Simulation summary

r²SCAN run on ZrCuSiP (space group No. 129), (100) surface plane, 3.6 Å thick layer finished: density of states within about 0.2 eV of the Fermi energy = 0.349 states/eV per atom
PBEsol run on FeIr2Rh, (100) slab, thickness ≈ 8 Å, indexed as {110} in the underlying tetragonal cell, Cr substituted for the outermost Fe finished: density of states within about 0.2 eV of the Fermi energy = 1.250 states/eV per atom, DOS spin polarization near EF = 17.28 %, maximum site-projected spin moment = 2.497 μB